{"formula": "GaMo2C MAX phase", "case": "molybdenum-site hafnium (Hf_Mo), site fraction 1/16", "xc": "MS-PBEl", "density of states N(E) averaged over approximately E_F ± 0.4 eV [states/eV per atom]": 0.566}
{"formula": "La4Ni3Sb8", "sg": "P-4m2", "case": "Bi substituting for Sb (site 3 of 4), 12.5% Bi", "xc": "PBEsol", "density of states N(E) averaged over approximately E_F ± 0.4 eV [states/eV per atom]": 0.590}
{"formula": "Ti5HfN4", "sg": "P-1, #2", "case": "neutral vacancy on the titanium sublattice (V_Ti) (site 3 of 3), 30-site supercell", "xc": "PBEsol", "density of states N(E) averaged over approximately E_F ± 0.4 eV [states/eV per atom]": 0.560}
{"formula": "HfPd2Te6", "sg": "P-3m1", "case": "Se substituting for Te (site 2 of 3), 1 in 24", "xc": "BEEF-vdW", "density of states N(E) averaged over approximately E_F ± 0.4 eV [states/eV per atom]": 0.513}
{"formula": "Sc3Zn2Ga", "sg": "P-3m1", "case": "neutral Zn-on-Ga antisite, 36-atom cell", "xc": "r²SCAN", "density of states N(E) averaged over approximately E_F ± 0.4 eV [states/eV per atom]": 0.652}
{"formula": "TiTaW2", "sg": "F-43m", "case": "neutral W vacancy (next to 4 Ta and 4 W), 32-atom cell", "xc": "BEEF-vdW", "density of states N(E) averaged over approximately E_F ± 0.4 eV [states/eV per atom]": 1.027}
{"formula": "ZnCo2Ge", "sg": "P4/mmm, #123", "case": "cobalt-site nickel (Ni_Co), site fraction 1/16", "xc": "r²SCAN", "remark": "doubtful: the cells may be in different spin or electronic states, so their differences needn't come from the stated change", "density of states N(E) averaged over approximately E_F ± 0.4 eV [states/eV per atom]": 0.489}
{"formula": "FeGe2 (iron digermanide)", "sg": "I4/mcm, #140", "case": "iron-site cobalt (Co_Fe), site fraction 1/8", "xc": "r²SCAN", "density of states N(E) averaged over approximately E_F ± 0.4 eV [states/eV per atom]": 0.429, "near-E_F spin polarization [%]": -10.82, "total spin moment m_s of the cell [μB]": 12.64, "largest local magnetic moment (spin contribution) [μB]": 1.990}
{"formula": "ZrSb", "sg": "Cmcm", "case": "neutral Sb vacancy (9-fold site), 36-atom cell", "xc": "r²SCAN", "density of states N(E) averaged over approximately E_F ± 0.4 eV [states/eV per atom]": 0.579}
{"formula": "VTe2 (vanadium ditelluride)", "sg": "P-3m1, #164", "case": "vanadium-site tin (Sn_V), site fraction 1/9", "xc": "rVV10", "density of states N(E) averaged over approximately E_F ± 0.4 eV [states/eV per atom]": 0.788, "near-E_F spin polarization [%]": 49.45, "total spin moment m_s of the cell [μB]": 10.65, "largest local magnetic moment (spin contribution) [μB]": 1.484}
{"formula": "Ir2CaBaN2", "sg": "P-4m2, #115", "case": "calcium-site sodium (Na_Ca), site fraction 1/4", "xc": "PBEsol", "remark": "doubtful", "density of states N(E) averaged over approximately E_F ± 0.4 eV [states/eV per atom]": 0.423}
{"formula": "delta-Ni2Al3", "xc": "PBEsol+SOC", "density of states N(E) averaged over approximately E_F ± 0.4 eV [states/eV per atom]": 0.291}
{"formula": "Ba3Ge2Si2", "sg": "Immm", "xc": "PBEsol", "density of states N(E) averaged over approximately E_F ± 0.4 eV [states/eV per atom]": 0.561}
{"formula": "Mo3V3Si2", "sg": "R32, #155", "xc": "TASK", "density of states N(E) averaged over approximately E_F ± 0.4 eV [states/eV per atom]": 0.434}
{"formula": "ReMoS4", "sg": "Pc, #7", "xc": "r²SCAN", "density of states N(E) averaged over approximately E_F ± 0.4 eV [states/eV per atom]": 0.464}
{"formula": "PbMo7Nb4Ti4", "sg": "Immm, #71", "case": "closely spaced dopants", "xc": "vdW-DF3-opt1", "density of states N(E) averaged over approximately E_F ± 0.4 eV [states/eV per atom]": 0.983}